r²SCAN predicts that Al3CuN2S2 (P-4m2, no. 115) has a volume per atom of 14 Å^3/atom. PBEsol gives CoNi5 (Cmmm, no. 65) a lowest zone-center optical phonon frequency (negative if imaginary) of 193.6 cm⁻¹. r²SCAN gives AgNi4Zn5 (P4/mmm, no. 123) a density ρ of 8.991 g/cm3, an average nearest-neighbor distance of 2.505 Å, a lattice constant a of 2.723 Å, a cell length c of 16.67 Å and a ⟨d⟩ from the Ag site to its 8 NNs of 2.774 Å. PBEsol gives Ag2CuIn (I4/mmm, no. 139) a lowest zone-center optical phonon frequency (negative if imaginary) of 85.78 cm⁻¹.